First-principles data

Task: estimate the HSE06 result for Sc5As4Se (I4/m).
Answer: density of electronic states g(E) within roughly 0.4 eV on either side of the Fermi level 0.202 states/eV per atom

Task: estimate the HSE06 result for the (110) surface of FeCo₂Pt₅Ni₂ (P4/mmm, No. 123) (7.6 Å slab) (remark: doubtful: the cells may be in different spin or electronic states, so their differences needn't come from the stated change).
Answer: WF 4.8 eV

Task: estimate the HSE06 result for a Li dopant on a Cu site (Li_Cu) (next to 4 Al and 4 Cu) in beta1-Cu₃Al (with 8.33% lithium) (remark: doubtful).
Answer: density of electronic states g(E) within roughly 0.4 eV on either side of the Fermi level 0.249 states/eV per atom

Q: What does SCAN+rVV10 give for ordered Mg₀.₇₅Zn₀.₂₅Se (I-42m, No. 121)?
A: The heat of formation is -1.3 eV atom⁻¹.

Task: estimate the PBEsol result for an In dopant on an Al site (In_Al) (site 2 of 3) in Ti₂Cu₃Al₃ (Pmmm, No. 47) (on 1 of 12 sublattice sites).
Answer: substitutional energy 0.6 eV

Task: estimate the SOGGA11 result for a Sn dopant on a Ge site (Sn_Ge) (site 2 of 3) in La₂Pd₃ZnGe₄ (C222, No. 21) (on 1 of 12 sublattice sites).
Answer: density of electronic states g(E) within roughly 0.4 eV on either side of the Fermi level 0.412 states/eV per atom

Q: What does PBEsol+D3(BJ) give for a neutral Sb vacancy (V_Sb) (4-fold site) in RbMg₄Sb₃ (P4/mmm, No. 123) (simulation box of 32 atoms) (remark: doubtful)?
A: The calculated largest eigenvalue gap in the neighborhood of the Fermi level is 0.606 eV.

Q: What does r2SCAN give for a Zn dopant on an In site (Zn_In) (site 1 of 3) in YSc₂In₃N₆ (Pmm2, No. 25) (on 1 of 6 sublattice sites)?
A: The unit cell dimension a is 3.277 angstrom, the unit-cell edge length b is 4.658 angstrom, the lattice parameter c is 9.733 angstrom, the average bond length at the dopant site (6 nearest neighbors) is 2.291 angstrom and the volumetric strain based on volume per atom is -1.560 %.